The etch step H2O2(g) → H2O (near the surface, with no covalent bond to it) + O (on the site's own Ge and its neighbour Si), with the surface's Ge-Si (the named bond) parted (the first reaction of H2O2 near the Ge-Si dimer bond of (*Si)2(*SiH)GeH; Ge in place of the reacting Si atom) on (2×1)-reconstructed Si(100) carrying one H on every dimer atom (1.18 nm² cell) was studied in transition-state theory on ωB97M-V//r²SCAN+rVV10 (remark: r2SCAN+rVV10 missed its lab check on barriers; another bond may react more easily), where its log10 of the gas-surface reaction rate per open site in s⁻¹ at 1 Torr and 25 °C, gas phase as the initial state equals -16.3, its log10 of the gas-surface reaction rate per open site in s⁻¹ at 1 Torr and 250 °C, gas phase as the initial state equals -8.3, its log10 of the gas-surface reaction rate per open site in s⁻¹ at 1 Torr and 600 °C, gas phase as the initial state equals -3.7, its log10 k<sub>ads</sub>→TS (s⁻¹) at 25 °C, adsorbed state as reactant equals -10.0 and its log10 k<sub>ads</sub>→TS (s⁻¹) at 250 °C, adsorbed state as reactant equals -0.6.